{"formula": "lanthanum lead bismuth oxide LaPb₂BiO₆", "sg": "R3̄, No. 148", "xc": "r2SCAN", "directionally averaged hole effective mass (harmonic mean) [m_0]": 2.309}